Simulation summary

Calculations on CoAsO4 in C2/m with HSE06+D3(BJ) (remark: without LO-TO splitting) yield an ω_max(Γ) of 732 cm^-1.